DFT results

| Crystal | Symmetry | System | Functional | Remark | Result | experiment |
|---|---|---|---|---|---|---|
| RhNb | - | (001) film, thickness ≈ 11 Å | BLYP | - | mean density of states in a window of roughly ±0.2 eV centred on EF 0.835 states/eV per atom | - |
| AlGaSSe₂ (010) surface | Cc | 23.0 Å thin film | HSE12s+SOC | - | theoretical Eg^dir 3.029 eV | - |
| Ga₂Ni₃Mn (10-10) surface | P-3m1 | 3.5 Å thin film | HSE06 hybrid DFT | doubtful: it includes the strain energy of another functional's geometry | specific surface energy 1.78 J/m^2 | - |
| LiMnF4 | P21/c | (001) surface, 13.1 Å film | LDA+U | - | CBM depth below vacuum 5.60 eV | - |
| LaIrZn | Pnma | (010) surface, 8.3 Å film | r2SCAN meta-GGA | - | mean density of states in a window of roughly ±0.2 eV centred on EF 0.403 states/eV per atom | - |
| ZnIr₃Ru₂ | P4/mmm | - | HSEsol | - | mean density of states in a window of roughly ±0.2 eV centred on EF 0.515 states/eV per atom | - |
| AuPtLa₂Ge₄ | P-1 | - | DFT (PBEsol) | doubtful | mean density of states in a window of roughly ±0.4 eV centred on EF 0.340 states/eV per atom | - |
| CoPd | - | (10-10) film, about 9 Å thick ({211} on the underlying cubic axes) | r2SCAN meta-GGA | - | work function Φ 4.68 eV | - |
| Sc2Pd2Ga | Immm | neutral Ga-on-Pd antisite, 30-atom cell | DFT (PBEsol) | - | mean density of states in a window of roughly ±0.4 eV centred on EF 0.704 states/eV per atom | - |
| ZnRuSr₂O₆ | C2/m | Na substitutional on Sr (Na_{Sr}), substitution level 1/8 | HSE06 hybrid DFT | doubtful: the cells may be in different spin or electronic states, so their differences needn't come from the stated change | mean density of states in a window of roughly ±0.4 eV centred on EF 0.026 states/eV per atom; near-EF spin polarization 88.74 % | - |
| ZnPbTe₂ | R3m | sheet, number of layers: 3 | N12 | doubtful | CBM depth below vacuum 4.11 eV | - |
| ReAgKCl₆ | P312 | - | AM05 | doubtful: it includes the strain energy of another functional's geometry | heat of formation -0.81 eV atom⁻¹ | - |
| PdCoTi₂Ge₂ | Amm2 | Ir substitutional on Co (Ir_{Co}) (next to 4 Ge, 2 Pd and 6 Ti), substitution level 1/6 | DFT (PBEsol) | - | substitutional energy -0.33 eV | - |
| Zn5S3Te2 | R3m | Bi substituting for S (site 3 of 3), 1 in 12 | r²SCAN+D3(BJ) | doubtful: the moment doesn't fit the electron count, so bands are partly filled on this k-mesh | theoretical widest band gap in the vicinity of the Fermi level 0.751 eV; theoretical highest occupied to lowest unoccupied eigenvalue gap 0.000 eV | - |
| B2 PdMn | - | - | HSE06 hybrid DFT | - | mean density of states in a window of roughly ±0.4 eV centred on EF 0.367 states/eV per atom; maximum site-projected spin moment 4.412 μ_B | PdMn (P4/mmm): ordered moment 4.4 μB (for Mn, neutron diffraction) |
| Sn₂Ge₄SeTe₅ | P1 | neutral vacancy on the Te sublattice (V_{Te}) (site 3 of 5), 24-atom supercell | DFT (PBEsol) | - | mean radial displacement of the defect's first coordination shell (positive outward) -0.146 Å; max. displacement of host atoms 0.477 Å | - |
| VNi | P4/nmm | (101) surface, 10.3 Å film | MVS | - | work function Φ 4.77 eV | - |
| PtSeS | P2/m | - | HSE06+D3 | - | theoretical bandgap energy 1.00 eV | - |
| NaPd3Si2 | Imm2 | neutral Si vacancy (site 1 of 2), 36-atom cell | HSE06 hybrid DFT | - | mean density of states in a window of roughly ±0.4 eV centred on EF 0.219 states/eV per atom | - |
| Bi₂MgTe₄ | - | sheet | r2SCAN meta-GGA | - | CBM depth below vacuum 3.99 eV | - |
| In2GaTe3 | P-3m1 | neutral Te-on-Ga antisite, 24-atom cell | optB86b-vdW | doubtful | mean density of states in a window of roughly ±0.4 eV centred on EF 0.451 states/eV per atom | - |
| SnCu₂LaSb (110) surface | P4/nmm | 4.4 Å thin film | r2SCAN meta-GGA | - | mean nearest-neighbour distance 2.669 Å; distance between the top and bottom atomic planes of the slab 2.994 Å; minimum atomic pair distance r_min 2.551 Å | - |
| MnCo2Ge | Fm-3m | Ir substituting for Mn, 25% Ir | DFT (PBEsol) | - | unit-cell parameter a 5.702 Å; mean distance between the dopant and its 8 nearest neighbours 2.495 Å; volume change per atom 2.620 % | - |
| Ti5Ga2C3 | R-3m | neutral Ti-on-Ga antisite, 40-atom cell, from the pure elements | DFT-LDA | doubtful: it includes the strain energy of another functional's geometry | ΔEf 1.53 eV | - |
| MgHgTe2 | I-42d | (110) surface, 13.7 Å film | rVV10 | - | CBM depth below vacuum 4.23 eV | - |
| Zn₂HgS₃ (11-20) surface | R3m | 5.8 Å thin film | HSEsol | - | theoretical Eg^dir 2.908 eV | - |
| CrCsI₃ | Pbcn | Se substitutional on I (Se_{I}) (site 1 of 2), substitution level 1/24 | DFT (PBEsol) | - | theoretical widest band gap in the vicinity of the Fermi level 0.337 eV; theoretical highest occupied to lowest unoccupied eigenvalue gap 0.000 eV | - |
| NaHS | Pmc2₁ | - | DD-r²SCANH | - | theoretical bandgap energy 6.05 eV | - |
| KAg3CdC6N6 | P312 | neutral N vacancy, 34-atom cell | HSEsol | - | theoretical highest occupied to lowest unoccupied eigenvalue gap 1.583 eV; total magnetic moment per cell 1 μ_B; maximum site-projected spin moment 0.608 μ_B | - |
| Sr₃SbO₆ | R-3 | Ba substitutional on Sr (Ba_{Sr}) (site 1 of 2), substitution level 1/12 | HSEsol | doubtful: the average over energy may be far from the value at the Fermi level itself, and can even change the other way | mean density of states in a window of roughly ±0.4 eV centred on EF 0.528 states/eV per atom | - |
| CuPd₃ (111) surface | Pm-3m | 11.0 Å thin film | r2SCAN meta-GGA | - | mean density of states in a window of roughly ±0.2 eV centred on EF 1.092 states/eV per atom | - |
| InAgBaP₂ (001) surface | C2/m | 9.1 Å thin film | HSE06 hybrid DFT | - | CBM depth below vacuum 2.27 eV | - |